| Formula | Symmetry | System | Functional | Remark | Result |
|---|---|---|---|---|---|
| Al2In3P5 | I-4m2, tetragonal | (001)-plane biaxial strain: +2%, cell clamped out of plane | DFT (PBEsol) | - | m_e* 0.10 mₑ |
| La2Mn2O3Se2 | I4/mmm | - | DFT-LDA | - | magnetic moment per atom 0.0 Bohr magnetons per atom |
| LaScBiAlO6 | R3 | - | revPBE | - | calculated band gap E_g 2.5 eV |
| YLuO3 | Pm-3m | - | DFT (PBEsol) | - | atomic volume 14 Å3/atom |
| dicalcium iron hexahydride | Fm-3m, cubic | - | DFT (PBEsol) | - | ρ_calc 2.840 g/cm³; mean nearest-neighbor separation 1.779 Å; a-axis length 6.926 Å; average Fe-site bond length (6 nearest neighbors) 1.587 Å |
| ZnHgS2 | R3m, rhombohedral | in the CdZnS2 lattice | HSE06@PBE | - | calculated smallest direct gap 1.448 eV |
| NiMnF4 | P4/nbm, tetragonal | - | DFT (PBEsol) | - | a-axis length 5.091 Å; length of lattice vector c 5.109 Å; ρ_calc 4.756 g/cm³; mean nearest-neighbor separation 1.981 Å |
| TiZrBa2O6 | Pmm2, orthorhombic | (001)-plane biaxial strain: +3%, cell clamped out of plane | DFT (PBE) | - | E_strained − E_unstrained 25.57 meV per atom; average in-plane normal stress (+ tensile, − compressive) 9.130 GPa |
| ZrHf3O8 | P-42m, tetragonal | uniaxial strain ∥ [001]: -0.5% | PET-MAD-S 1.6 (machine-learned potential) | - | atomic volume 11 Å3/atom |
| In2SeS | P-6m2, hexagonal | - | HSE06@PBE | - | calculated band gap E_g 1.1 eV |
| Si6C5Ge | P3m1, trigonal | - | DFT-LDA | - | DOS within ~0.4 eV of E_F 0.141 states/eV per atom |
| TiHfSn2O6 | Amm2, orthorhombic | - | DFT (PBE) | doubtful: it includes the strain energy of another functional's geometry | ΔE_f -2.3 eV atom⁻¹ |
| TiNbN2 | Pmm2 | - | r2SCAN meta-GGA | - | ρ_calc 6.789 g/cm³; mean nearest-neighbor separation 2.179 Å; a-axis length 2.785 Å; unit cell dimension b 2.921 Å; length of lattice vector c 5.074 Å; average Nb-site bond length (6 nearest neighbors) 2.203 Å |
| HfSSe | P-3m1, trigonal | P-3m1 ordering, 12% unlike pairs | r2SCAN meta-GGA | doubtful: it includes the strain energy of another functional's geometry | ΔE_f -1.7 eV atom⁻¹ |
| Zn2SSe | Pmn21, orthorhombic | -0.8% biaxial strain parallel to (010) | PET-OMAD-S (machine-learned potential) | - | atomic volume 21 Å3/atom |
| GaScCu2O4 | P-3m1, trigonal | - | PBE0 | - | calculated smallest direct gap 4.167 eV |
| Al5CuMoW | P4/mmm, tetragonal | +2.25% shear, axes [110] and [001] | DFT (PBEsol) | - | mean nearest-neighbor separation 2.654 Å; minimum first-shell coordination distance d_min of Al 2.652 Å; longest Al–neighbour distance in the first coordination sphere 2.872 Å |
| Ge3Si | P-6m2, hexagonal | - | HSE06 hybrid DFT | - | calculated band gap E_g 0.7 eV |
| lithium bismuthate | R-3c, rhombohedral | - | DFT (PBEsol) | without LO-TO splitting | highest phonon wavenumber at q = 0 (without LO–TO splitting) 617 cm^-1 |
| ZnCoOTe | R3m, rhombohedral | - | DFT (PBE) | - | a-axis length 3.497 Å; length of lattice vector c 19.16 Å; ρ_calc 6.577 g/cm³; mean nearest-neighbor separation 2.095 Å; minimum first-shell coordination distance d_min of O 1.966 Å; longest O–neighbour distance in the first coordination sphere 2.033 Å |
| NaCs5Se3 | P-62m, hexagonal | - | DFT (PBEsol) | doubtful: it includes the strain energy of another functional's geometry | ΔE_f -1.0 eV atom⁻¹ |
| Mo2W2Se3Te5 | P3m1, trigonal | uniaxial strain ∥ [0001]: -2% | GLLB-SC | - | calculated smallest direct gap 0.484 eV |
| IrCoRu2Si8 | R3m, rhombohedral | - | DFT (PBEsol) | - | ρ_calc 6.562 g/cm³; mean nearest-neighbor separation 2.374 Å; a-axis length 3.800 Å; length of lattice vector c 41.16 Å; average Ir-site bond length (8 nearest neighbors) 2.460 Å |
| InCa3 | Fm-3m, cubic | +0.75% biaxial strain parallel to (111) | DFT (PBEsol) | without LO-TO splitting | highest phonon wavenumber at q = 0 (without LO–TO splitting) 186 cm^-1 |